## MgYNi2Ga2 (P-3m1)
rev-vdW-DF2 results
DOS within ~0.2 eV of EF: 0.600 states/eV per atom

## beta-Fe2Ge
LDA results
DOS within ~0.2 eV of EF: 1.094 states/eV per atom
degree of spin polarisation around EF: -41.94 %
highest spin magnetic moment among all atomic sites: 2.090 μB